Calculated properties

| crystal | space group | theory | quadrupole coupling size (Ni) [MHz] | highest NQR line (Ni) [MHz] | field gradient Vzz (Rh) [×10²¹ V/m²] | field gradient's asymmetry (Rh) |
|---|---|---|---|---|---|---|
| MgNiRh$_{4}$In$_{2}$ | P4/mmm | DFT (r2SCAN) | 8.09 | 4.04 | 1.24 | 0.60 |